Calculated properties

1. ordered Sn1.5Si1.5C2 (No. 44): r2SCAN meta-GGA volume 16.0 Å^3/atom
2. α-quartz silicon dioxide (No. 154): HSE06 hybrid DFT (remark: doubtful: it includes the strain energy of another functional's geometry) energy difference ΔE with respect to the I41/amd phase -13.36 meV per atom